Simulation summary

crystal & symmetry & case & functional & remark & result \\
\hline
orthorhombic YIr$_{2}$B$_{2}$ & Fddd & (0 1 0) face, 4.6-Å-thick slab & DFT (r2SCAN) & - & average distance from each atom to its closest neighbor 2.136 Å; height difference between the highest and lowest nuclei in the film 3.357 Å; min. internuclear distance 1.953 Å \\
orthorhombic CrGe$_{2}$ & Pnma & (0 0 1) face, 8.2-Å-thick slab & DFT (PBEsol) & - & average distance from each atom to its closest neighbor 2.481 Å; height difference between the highest and lowest nuclei in the film 6.608 Å; min. internuclear distance 2.469 Å \\
NbRhNi2 & Pmmn & (001) surface, 13.8 Å film & DFT (r2SCAN) & - & average distance from each atom to its closest neighbor 2.563 Å; height difference between the highest and lowest nuclei in the film 12.05 Å; min. internuclear distance 2.521 Å \\
tetragonal BaCu$_{2}$Sb$_{2}$ & P4/nmm & (1 0 0) face, 4.6-Å-thick slab & DFT (r2SCAN) & - & average distance from each atom to its closest neighbor 2.701 Å; height difference between the highest and lowest nuclei in the film 2.839 Å; min. internuclear distance 2.541 Å \\
tetragonal ScHfTaO$_{6}$ & P4$_{2}$nm & (1 0 0) face, 4.8-Å-thick slab & hybrid DFT (HSE06) & - & average distance from each atom to its closest neighbor 1.909 Å; height difference between the highest and lowest nuclei in the film 4.381 Å; min. internuclear distance 1.847 Å \\
Ti2Ru & Cmcm & (110) surface, 8.9 Å film & DFT (r2SCAN) & - & average distance from each atom to its closest neighbor 2.506 Å; height difference between the highest and lowest nuclei in the film 8.058 Å; min. internuclear distance 2.415 Å \\
tetragonal Pd$_{5}$Zn$_{2}$Al & I4/mmm & (1 0 0) face, 8.0-Å-thick slab & DFT (r2SCAN) & - & average distance from each atom to its closest neighbor 2.573 Å; height difference between the highest and lowest nuclei in the film 6.284 Å; min. internuclear distance 2.515 Å \\
francium potassium yttrium bromide Fr2KYBr6 & Fm-3m, no. 225 & (110)-oriented surface, 16.5 Å film & hybrid DFT (HSE06) & - & average distance from each atom to its closest neighbor 3.034 Å; height difference between the highest and lowest nuclei in the film 15.85 Å; min. internuclear distance 2.716 Å \\
Pd$_{4}$Au$_{5}$ & - & film, in (100) orientation,, parent-cubic {110} orientation, thickness of about 8 Å, with replacement of the outermost gold by silver & DFT (PBEsol) & - & average distance from each atom to its closest neighbor 2.741 Å; vertical distance between the top and bottom atoms 7.121 Å; substituent–host NN distance in the slab 2.805 Å \\
cubic Cu$_{2}$O & Pn$\bar{3}$m & (3 1 1) face, 3.8-Å-thick slab & DFT (r2SCAN) & - & average distance from each atom to its closest neighbor 1.889 Å; height difference between the highest and lowest nuclei in the film 2.650 Å; min. internuclear distance 1.800 Å \\
trigonal BaCo$_{2}$F$_{6}$ & P$\bar{3}$1m & (11$\bar{2}$0) face, 10.6-Å-thick slab & hybrid DFT (HSE06) & - & average distance from each atom to its closest neighbor 2.060 Å; height difference between the highest and lowest nuclei in the film 9.808 Å; min. internuclear distance 1.902 Å \\
orthorhombic MnCo$_{5}$Ga$_{6}$ & Immm & (0 0 1) face, 6.0-Å-thick slab & DFT (r2SCAN) & doubtful & average distance from each atom to its closest neighbor 2.457 Å; height difference between the highest and lowest nuclei in the film 4.460 Å; min. internuclear distance 2.410 Å \\
ScFeSi & - & film, in (100) orientation,, approximately 10 Å thick, indexed in the ordered unit cell, with Co on the outermost Fe sites & DFT (PBEsol) & - & average distance from each atom to its closest neighbor 2.401 Å; vertical distance between the top and bottom atoms 7.726 Å; substituent–host NN distance in the slab 2.274 Å \\
orthorhombic Y$_{2}$Te$_{3}$ & Fddd & (0 1 0) face, 12.1-Å-thick slab & hybrid DFT (HSE06) & - & average distance from each atom to its closest neighbor 3.012 Å; height difference between the highest and lowest nuclei in the film 10.13 Å; min. internuclear distance 2.965 Å \\
rhombohedral W$_{7}$Cr$_{6}$ & R$\bar{3}$m & (10$\bar{1}$1) face, 12.4-Å-thick slab & DFT (r2SCAN) & - & average distance from each atom to its closest neighbor 2.462 Å; height difference between the highest and lowest nuclei in the film 11.36 Å; min. internuclear distance 2.195 Å \\
NbV6Mo2 & - & (001) film, about 9 Å thick (on the ordered crystal's own axes), with Ti for the outermost V & DFT (PBEsol) & - & average distance from each atom to its closest neighbor 2.573 Å; vertical distance between the top and bottom atoms 7.648 Å; substituent–host NN distance in the slab 2.550 Å \\
orthorhombic BaBF$_{5}$ & Pmn2$_{1}$ & (1 0 0) face, 7.4-Å-thick slab & hybrid DFT (HSE06) & - & average distance from each atom to its closest neighbor 1.721 Å; height difference between the highest and lowest nuclei in the film 7.554 Å; min. internuclear distance 1.352 Å \\
orthorhombic BaLaSi$_{2}$ & Cmcm & (1 0 0) face, 11.4-Å-thick slab & DFT (r2SCAN) & - & average distance from each atom to its closest neighbor 2.830 Å; height difference between the highest and lowest nuclei in the film 10.04 Å; min. internuclear distance 2.359 Å \\
CsO3Cl & R3m & (11-20) surface, 6.3 Å film & DFT (r2SCAN) & - & average distance from each atom to its closest neighbor 1.811 Å; height difference between the highest and lowest nuclei in the film 5.336 Å; min. internuclear distance 1.481 Å \\
monoclinic CsZnInP$_{2}$ & C2/m & (0 1 0) face, 8.3-Å-thick slab & hybrid DFT (HSE06) & - & average distance from each atom to its closest neighbor 2.662 Å; height difference between the highest and lowest nuclei in the film 7.186 Å; min. internuclear distance 2.287 Å \\
Ti2SnO6 & P-31m & (11-20) surface, 10.0 Å film & hybrid DFT (HSE06) & - & average distance from each atom to its closest neighbor 1.887 Å; height difference between the highest and lowest nuclei in the film 9.413 Å; min. internuclear distance 1.818 Å \\
hexagonal Ti$_{6}$CuTe$_{2}$ & P$\bar{6}$2m & (10$\bar{1}$0) face, 12.2-Å-thick slab & DFT (r2SCAN) & - & average distance from each atom to its closest neighbor 2.631 Å; height difference between the highest and lowest nuclei in the film 10.52 Å; min. internuclear distance 2.437 Å \\
rhombohedral RbCrSe$_{2}$ & R$\bar{3}$m & (11$\bar{2}$0) face, 7.6-Å-thick slab & DFT (r2SCAN) & - & average distance from each atom to its closest neighbor 2.702 Å; height difference between the highest and lowest nuclei in the film 6.930 Å; min. internuclear distance 2.413 Å \\
hexagonal Mn$_{3}$Ni & P6$_{3}$/mmc & (10$\bar{1}$0) face, 8.5-Å-thick slab & DFT (r2SCAN) & - & average distance from each atom to its closest neighbor 2.338 Å; height difference between the highest and lowest nuclei in the film 6.991 Å; min. internuclear distance 2.280 Å \\
tetragonal Rh$_{8}$Co & I4/mmm & (0 0 1) face, 5.6-Å-thick slab & DFT (PBEsol) & not the ground state & average distance from each atom to its closest neighbor 2.571 Å; height difference between the highest and lowest nuclei in the film 3.649 Å; min. internuclear distance 2.521 Å \\
Ni5Cu4 & I4/mmm & (001) surface, 7.0 Å film & DFT (PBEsol) & - & average distance from each atom to its closest neighbor 2.414 Å; height difference between the highest and lowest nuclei in the film 5.252 Å; min. internuclear distance 2.390 Å \\
UAs2 & P4/nmm & (100) surface, 5.9 Å film & DFT (PBEsol) & - & average distance from each atom to its closest neighbor 2.746 Å; height difference between the highest and lowest nuclei in the film 3.835 Å; min. internuclear distance 2.738 Å \\
rhombohedral AuCu$_{5}$Sn$_{6}$ & R$\bar{3}$ & (11$\bar{2}$0) face, 10.8-Å-thick slab & DFT (r2SCAN) & - & average distance from each atom to its closest neighbor 2.572 Å; height difference between the highest and lowest nuclei in the film 9.336 Å; min. internuclear distance 2.476 Å \\
tetragonal AuCu$_{4}$ & I4/m & (1 1 0) face, 16.5-Å-thick slab & DFT (r2SCAN) & - & average distance from each atom to its closest neighbor 2.520 Å; height difference between the highest and lowest nuclei in the film 15.43 Å; min. internuclear distance 2.455 Å \\
PdNi5 & P-3m1 & (10-10) surface, 8.8 Å film & DFT (r2SCAN) & - & average distance from each atom to its closest neighbor 2.423 Å; height difference between the highest and lowest nuclei in the film 7.641 Å; min. internuclear distance 2.382 Å \\
tetragonal VNiGa & I4mm & (1 1 0) face, 7.5-Å-thick slab & DFT (r2SCAN) & - & average distance from each atom to its closest neighbor 2.395 Å; height difference between the highest and lowest nuclei in the film 6.124 Å; min. internuclear distance 2.343 Å \\
orthorhombic ScZr$_{2}$Co & Pnma & (1 0 0) face, 15.4-Å-thick slab & DFT (r2SCAN) & - & average distance from each atom to its closest neighbor 2.495 Å; height difference between the highest and lowest nuclei in the film 14.29 Å; min. internuclear distance 2.369 Å \\